Computed values

With r²SCAN+SOC, we obtain for SrRuCoAs2 (I-4m2) a density of states within about 0.4 eV of the Fermi energy of 0.415 states/eV per atom. Calculations on Sb substituting for Zn (site 1 of 2) in MgBeZn2Te4 (P3m1) (1 in 8) with r²SCAN yield a lattice constant a of 4.306 Å, a unit-cell parameter c of 14.52 Å, a ⟨dNN⟩ (dopant site, 4-fold coordination) of 3.003 Å and a relative change in volume per atom of 2.792 %. With SG4, we obtain for the (100) surface plane of MoIr8 (I4/mmm, No. 139) (4.1 Å thin film) an E_vac − EF of 4.82 eV. Calculations on a Zn-on-Pd substitution in MgPtPd2 (P4/mmm, No. 123) (1/16 substitution) with r²SCAN yield a substitution energy E_sub of -0.81 eV. With HSE12s, we obtain for a neutral Sc vacancy defect in ScFeGe (P4/nmm, No. 129) (periodic cell with 24 atoms) a density of states within about 0.4 eV of the Fermi energy of 0.321 states/eV per atom, a spin polarization near EF of -42.01 %, a net μ_spin per cell of 24.05 μB and a largest local spin magnetic moment μ_spin of 3.411 μB. Calculations on a neutral S vacancy defect (next to 2 Cd and 4 Pb) in Pb6CdSnS8 (P2/m, No. 10) (32-atom simulation cell, with respect to the elemental phases) with r²SCAN+SOC (remark: doubtful: it includes the strain energy of another functional's geometry) yield a formation energy E_f of 2.24 eV. Calculations on the (010) surface plane of LuNi (Pnma, No. 62) (4.0 Å thin film) with r²SCAN+rVV10 yield a density of states within about 0.2 eV of the Fermi energy of 0.466 states/eV per atom. With r²SCAN, we obtain for the (101) surface of CsCuF3 (P4/mbm) (10.0 Å film) a magnetic moment per atom of 0.20 Bohr magnetons per atom. Calculations on the (100) surface plane of Rb2ZnAsH (P2_1/m, No. 11) (13.4 Å thin film) with r²SCAN+SOC yield an E_vac − E_VBM of 2.33 eV. Calculations on NiCu3 (Pm-3m, No. 221) with LDA yield a density of states within about 0.4 eV of the Fermi energy of 0.713 states/eV per atom. Calculations on the (010) surface plane of Sr2Ga2Al (C2/m, No. 12) (6.9 Å thin film) with r²SCAN yield a surface energy γ of 0.83 J/m². Calculations on a Sn-on-Tl substitution (6-fold site) in Nb2Tl5S4Cl9 (Immm, No. 71) (1/10 substitution) with r²SCAN yield a calculated width of the largest electronic gap close to EF of 1.608 eV and a calculated HOMO-LUMO energy gap ΔEHL of 0.000 eV.